Simulation summary

Task: estimate the RPBE ΔSCF on r2SCAN+rVV10 geometries result for a surface Ru atom (bonded to 9 Ru, and to W of the adsorbate; level with the adsorbate-free surface's top heavy atom) beside reacted WOCl4 (split into Cl3OW (on Ru) and Cl (on Ru)) on clean (0001) surface of ruthenium (adsorbed at a surface density of 0.99 × 10¹⁴ per cm²) (remark: its lab check passed, but had no case like this; other products may be lower).
Answer: Ru 3d5/2 binding energy (referenced to the Fermi level, calibrated to one measured line) 279.70 eV and Ru 3d5/2 core-level shift with respect to the substrate line -0.30 eV

Q: What does PBEsol give for a substitutional manganese impurity at the aluminum site in L12 Al3Sc (remark: not checked against measurements)?
A: The formation energy change ΔE_form for a -1.5% hydrostatic change in cell volume is -20 meV, the formation energy change ΔE_form for a +1.5% hydrostatic change in cell volume is 19 meV, the change in defect formation energy at +2% biaxial strain in the (001) plane, most favorable orientation is 26 meV, the formation energy at -1% strain under [100] uniaxial stress relative to the unstrained crystal, energetically most favourable orientation is -12 meV and the formation energy at +1% strain under [100] uniaxial stress relative to the unstrained crystal, energetically most favourable orientation is 3 meV.

Q: What does HSE06 (partly with r2SCAN force constants) + T-matrix and Boltzmann transport give for a substitutional sodium impurity at the indium site in cubic InP in F-43m, #216 (-2 charge state, 1 × 10²⁰ defects per cm³, excluding phonon scattering by free carriers) (remark: the same calculation in r2SCAN missed its lab check on dopants that give free carriers; the defect's scattering is probably a little low)?
A: The 200 K lattice thermal conductivity is 28.5 W/m-K, the 400 K lattice thermal conductivity is 17.2 W/m-K and the 600 K lattice thermal conductivity is 12.5 W/m-K.

Task: estimate the HSE06 result for interstitial H near the Si(001)/Si3N4 interface (interface 1, 1.0 Å deep in Si, 1 bonded N neighbours when charged +1, 1 bonded Si when charged -1) (remark: one site in one model).
Answer: integrated spin density in charge state +1 0.00 μ_B, minimum bond length at the H atom (H–N bond), charge state +1 1.026 Å and net atomic charge on the H atom from IAO population analysis, charge state +1 0.29 e

Task: estimate the r2SCAN+rVV10 result for scandium-doped Hf0.25Zr0.75O2 in the polar Pca2_1 phase, Sc on 6.25% of cation sites with compensating V_O on 1.56% of O sites (stress-free, Zr23Hf7Sc2O63 SQS supercell, one configuration).
Answer: mean Born charge of scandium 3.94 e, mean Born charge of zirconium 5.33 e, mean Born charge of hafnium 5.22 e and mean Born charge of oxygen -2.65 e

Task: estimate the transition-state theory on r2SCAN+rVV10 result for the etch step Cl2(g) → Cl (on a further Si) + Cl (on a further Si), with the surface's Si-Si parted (the first reaction of Cl2 near the Si-Si back bond of (*Si)SiF3; once the site has reacted with 2 F2) on Si(100)(2×1) with two F atoms per dimer (one on each Si) (A_cell = 1.18 nm²) (remark: this method missed its lab check on barriers; a lower path may exist; another bond may react more easily).
Answer: log10 of the elementary-step rate per free surface site in s⁻¹ from the gas at p = 1 Torr and T = 25 °C -2.2, log10 of the elementary-step rate per free surface site in s⁻¹ from the gas at p = 1 Torr and T = 250 °C -0.2, log10 of the elementary-step rate per free surface site in s⁻¹ from the gas at p = 1 Torr and T = 600 °C 1.0, log base 10 of the per-second reaction rate constant of the adsorbed species at 25 °C 3.7, log base 10 of the per-second reaction rate constant of the adsorbed species at 250 °C 7.1 and log base 10 of the per-second reaction rate constant of the adsorbed species at 600 °C 8.9

Task: estimate the HSE06 result for intact Si–O bond near the amorphous SiO2/amorphous InGaZnO4 interface (0.1 Å into the amorphous InGaZnO4 from interface 2, total charge 0, reaction: Si-O + H2O → Si-OH + H-O) (remark: one path at one site in one model; not checked against measurements).
Answer: ΔE_IS vs. neutral site + H2O(g) 0.50 eV and energy of the transition state with respect to the neutral site plus free H2O 2.01 eV

Task: estimate the transition-state theory on HSE06-D3(BJ)//r2SCAN+rVV10 result for MoCl5 adsorbed on a full inhibitor layer of trimethoxy(propyl)silane (bound by Si(nPr)(OMe)3 + H* → SiC5H13O2* + CH4O; 2.3 per nm²) on hydroxylated m-ZrO2(-111) slab carrying 4.5 bridging OH per nm² (in-plane cell area 1.33 nm²) (remark: not checked against measurements; with estimated vibrations).
Answer: log10[k_des,mol (s⁻¹)] at 250 °C 11.6 and log10[k_des,mol (s⁻¹)] at 400 °C 12.7

Q: What does ωB97M-V//ωB97X-D3(BJ) give for the electron-impact fragmentation of CFClI2 gas into the cation CClI2⁺ and the atomic anion F⁻ (remark: not checked against measurements)?
A: The thermodynamic threshold energy at 0 K is 8.68 eV.

Q: What does r2SCAN+rVV10 give for a Cu cluster with 3 atoms on θ-TaN(0001), the next N sites being fully occupied by NH (prior to any reaction with the substrate) (remark: this method missed its lab check; a lower flat form between the capping groups may have been missed; the program warned about an electronic state; the slab's magnetism may be an artefact; an idealized termination)?
A: The energy of the heaped or upright form less the flat-lying form is -2.37 eV.

Q: What does r2SCAN give for polar orthorhombic (Pca21) ZrO2 with Al on 6.25% of the cation sites, Ge on 3.12% of the cation sites and compensating vacancies on 1.56% of the O sites (stress-free, one quasi-random Zr29Al2GeO63 cell, single domain, axis 1 the long one and 3 along the polarization as counted from fluorite) (remark: not checked against measurements; the polar phase is strongly distorted)?
A: The d33 is -1.1 pm/V, the d31 is -2.5 pm/V, the d32 is -3.8 pm/V, the d15 is -4.4 pm/V, the d24 is 15.4 pm/V and the effective thin-film piezoelectric constant d33,f, clamped in plane, along c is -3.08 pm/V.

Task: estimate the r2SCAN on HSE06 geometries result for the silicon-vacancy pair (Si_Ga–V_Ga) in α-GaN (charge 0, spin 1, about C1 symmetry, nucleus: N with 3 Ga at 1.92 to 1.93 Å, with the most spin) (remark: the ground state is unsure; in a test radical the isotropic part was over 25% off the all-electron value).
Answer: isotropic hyperfine parameter A_iso of ¹⁴N 29.6 MHz and dipolar hyperfine coupling T of ¹⁴N (A∥ = A_iso + 2T) 18.2 MHz

Task: estimate the r2SCAN with HSE06 band edges result for interstitial titanium in β-Ga2O3 in C2/m, #12 (remark: a lower state may be missing; an unsure finite-size correction).
Answer: 0–0 transition energy for hole capture starting from charge state +3 3.07 eV, lattice reorganization energy λ (h⁺ capture, initial q = +3) 1.38 eV, mean phonon energy ħω for hole capture at q = +3 66 meV, ΔE_b (classical, nonradiative hole capture, q = +3) 0.52 eV and free-to-bound emission linewidth at 300 K (hole capture in charge state +3) 0.77 eV

Q: What does PBEsol ΔSCF on r2SCAN geometries give for interstitial tungsten in 4H-SiC in P6_3mc, #186 (4H polytype, charge 0, atom: Si with 4 C at 1.78 to 2.02 Å and 1 W at 2.24 Å, 2.2 Å from the defect) (remark: such values missed their lab check; the frozen core may make Si's shifts 10 to 20% too large)?
A: The Si 2p core-level shift relative to the same site in the perfect crystal is 0.08 eV and the Si 2p core-level binding energy shift relative to the average over Si sites in the perfect crystal is 0.10 eV.

Task: estimate the r2SCAN result for the nitrogen-vacancy pair (N_O–V_In) in monoclinic indium gallium zinc oxide (InGaZnO4) in P2/m, #10 (Ga and Zn ordered in rows, charge +2, C1 symmetry, atom: the defect's N, with 2 O as neighbours).
Answer: O–N–O bond angle 112 degrees

Task: estimate the HSE06 on r2SCAN geometries result for an O atom (bonded to 4 In at 2.13 to 2.39 Å) in In-Ga-Zn oxide (amorphous, 3:1:1 metal atomic ratio) (quenched, defect-free, sample ID 4) (remark: such values missed their lab check; a learned potential made the glass).
Answer: oxygen-17 quadrupolar coupling C_Q 1.21 MHz

Q: What does scalar-relativistic Hartree-Fock give for the isolated neutral Hf–Hf diatomic system (lowest electronic state found, head-on collision, vs. center-of-mass energy) (remark: not checked against measurements; lacks spin-orbit coupling, which matters here)?
A: The closest-approach distance at 3 eV is 1.987 Å, the closest-approach distance at 10 eV is 1.734 Å, the closest-approach distance at 30 eV is 1.482 Å and the closest-approach distance at 100 eV is 1.205 Å.

Q: What does DD-RSH-CAM give for a substitutional indium impurity at the germanium site in α-GeSe in Pnma, #62 (remark: may be too deep; a charge may not be stable; a less sure level; this method missed its lab check)?
A: The trap level E_t − E_v (+/0) is 0.30 eV and the donor ionization energy (+/0) is 1.00 eV.

Q: What does a mean-field microkinetic model on RPBE//rev-vdW-DF2 (worse than guessing on published processes) give for thermal ALD of CoSi on Co/Si-terminated CoSi(100) from Co2(CO)8, then SiH4, then H2 (doses: 10 Pa for 2 s then 100 Pa for 10 s then 100 Pa for 10 s, with 5 s purges) (remark: this model missed its lab check; growth from the precursor alone may be false; the model has no sink for the precursor's carbon, so any that stays limits growth; unlimited, CVD-like growth from an endless supply of gas, off the film's composition, with solid SiO2 favoured)?
A: The net growth per cycle (GPC) of Co at 100 °C is 42 atoms/nm² and the net growth per cycle (GPC) of Si at 100 °C is 83 atoms/nm².

Task: estimate the rev-vdW-DF2 result for CHCHCHCHCHCH adsorbed at the Al-terminated γ-TiAl(110) surface.
Answer: shortest C–Ti bond length between adsorbate and surface 2.16 Å, shortest C–Al bond length between adsorbate and surface 2.09 Å, shortest H–Ti bond length between adsorbate and surface 1.94 Å, d_max(C-C) within the adsorbate 1.56 Å and C–H bond distance in the adsorbate 1.16 Å

Task: estimate the harmonic transition-state theory on r2SCAN+rVV10//rev-vdW-DF2 result for CNC(CH3)NCHO* + O* → CNC(CH3)NCO* + OH* on Ir(111) (remark: the same calculation in rev-vdW-DF2 missed its lab check on barriers).
Answer: log10 of the forward reaction rate per site in s⁻¹ at unit coverages and 200 °C -10.5, log10 of the forward reaction rate per site in s⁻¹ at unit coverages and 300 °C -6.2, log10 of the forward reaction rate per site in s⁻¹ at unit coverages and 400 °C -3.1 and log10 k_b (s⁻¹ per site, unit coverages) at 300 °C -6.8

Task: estimate the r2SCAN result for a Ga atom (bonded to 5 O; 3.81 Å from the defect) at an O vacancy holding one H (charge -1; as H on metal; the missing O was bonded to 1 In, 1 Ga and 1 Zn; nearest metals In at 2.2 Å, In at 2.6 Å, Ga at 3.3 Å, Zn at 3.6 Å and Ga at 3.8 Å) in In-Ga-Zn oxide (amorphous, 2:1:1 metal atomic ratio) (remark: not checked against measurements; a learned potential made the glass; it may ionize in a larger cell; metals trap two of the electrons, and in HSE06 such forms are almost never as stable as charge +1; includes a lasting rearrangement of the glass; without the cell's charged background, about 0.2 eV higher per unit of positive charge; with the core hole its sign may differ).
Answer: Ga 1s BE shift (initial state only) vs. mean Ga BE of the defect-free film -0.18 eV and initial-state Ga 1s core-level shift (CLS) from the same atom's binding energy in the pristine structure -0.01 eV

Q: What does HSE06 give for V_O near the SiO2/Si(001) interface (site with 2 bonded Si neighbours, 0.2 Å into Si from interface 2) (remark: one site in one model)?
A: The integrated spin density in charge state +1 is 1 μ_B, the shortest distance between Si atoms on opposite sides of the vacancy, charge state +1 is 4.55 Å and the highest Hirshfeld atomic spin density, on Si, q = +1 is 0.56 μ_B.

Task: estimate the r2SCAN result for polar orthorhombic (Pca21) Hf0.5Zr0.5O2 with Ti on 9.38% of the cation sites (stress-free, one quasi-random Zr15Hf14Ti3O64 cell, single domain, axis 1 the long one and 3 along the polarization as counted from fluorite) (remark: not checked against measurements).
Answer: elastic stiffness constant C11 272 GPa, elastic stiffness constant C22 380 GPa, elastic stiffness constant C33 376 GPa, elastic stiffness constant C23 116 GPa, elastic stiffness constant C13 65 GPa and elastic stiffness constant C12 98 GPa